Computed values

G0W0 with the Bethe-Salpeter equation (from r2SCAN) run on liberite (Li2BeSiO4) finished: lowest G₀W₀-BSE excitation energy at Q = 0 = 8.99 eV, theoretical electron–hole binding energy counted in the optical gap E_opt = 1.09 eV
G0W0 with the Bethe-Salpeter equation (from r2SCAN) run on K2SrBr3Cl (space group C2, No. 5) finished: lowest G₀W₀-BSE excitation energy at Q = 0 = 6.51 eV, theoretical electron–hole binding energy counted in the optical gap E_opt = 0.66 eV